| Crystal | Space group | Functional | Remark | Result |
|---|---|---|---|---|
| ZrRhAs | Pnma | DFT-r2SCAN | - | field gradient Vzz (Zr) -4.11 ×10²¹ V/m²; field gradient's asymmetry (Zr) 0.01; quadrupole coupling size (Zr) 17.5 MHz; highest NQR line (Zr) 5.25 MHz; field gradient Vzz (Rh) 1.12 ×10²¹ V/m²; field gradient's asymmetry (Rh) 0.40 |
| LiZrPtTl | F-43m | DFT-r2SCAN | - | electron density of states mass 2.8 m_e; effective density of conduction states at 300 K 1.2e+20 per cm³; distance to the next conduction band 0.80 eV; hole mass 0.63 m_e; hole density of states mass 4.2 m_e; effective density of valence states at 300 K 2.1e+20 per cm³ |
| NiPS4 | P-1 | r²SCAN+rVV10 | - | nearest neighbours (P–S) 2.03 Å; nearest neighbours (Ni–S) 2.16 Å |
| MnFe3Ni6 | P2_1/m | DFT-r2SCAN | - | nearest neighbours (Ni–Ni) 2.45 Å; nearest neighbours (Fe–Ni) 2.46 Å; nearest neighbours (Mn–Ni) 2.48 Å |
| HfV3B4 | Pmm2 | DFT-r2SCAN | - | calculated band gap with spin-orbit coupling 0.00 eV |
| Mg6Pt | Cmcm | DFT-r2SCAN | - | width of hyperbolic range 0.00 eV; mean interband ε2 from 800 to 2500 nm 56 |
| YAgSiS4 | P2_1/m | DFT-r2SCAN | - | electrons per atom (filled shells, Ag 4d) 9.9; band centre from the valence band top (filled shells, Ag 4d) -2.95 eV; electrons per atom (filled shells, Y 4d) 1.7; electrons per atom (filled shells, Si 3p) 2.2; electrons per atom (filled shells, S 3p) 4.7; band centre from the valence band top (filled shells, S 3p) -2.56 eV |
| Np2Be4AlSi3 | P-4m2 | DFT-r2SCAN | - | reflectance (450 nm) 48 %; reflectance (550 nm) 47 %; reflectance (633 nm) 50 %; reflectance (650 nm) 50 % |
| Ni4AlSi3 | R3 | DFT-r2SCAN | metallic, and in good metals electrons carry most of the heat | bulk over shear modulus 2.62; longitudinal sound speed 6.86 km/s; transverse sound speed 3.45 km/s; mean sound speed 3.87 km/s; Debye temperature 514 K; minimum lattice thermal conductivity 1.5 W/(m K) |
| Bi2AsS | R-3m | r²SCAN+rVV10 | - | field gradient Vzz (Bi) 13.1 ×10²¹ V/m²; field gradient's asymmetry (Bi) 0.00; quadrupole coupling size (Bi) 134 MHz; highest NQR line (Bi) 22.3 MHz; field gradient Vzz (As) 5.60 ×10²¹ V/m²; field gradient's asymmetry (As) 0.00 |
| Mg2Au3Zn | P4/mmm | DFT-r2SCAN | - | nearest neighbours (Au–Zn) 2.74 Å; nearest neighbours (Mg–Au) 2.82 Å |
| YV6Sn2Ge4 | P6/mmm | DFT-r2SCAN | - | volume 16.3 Å³ per atom |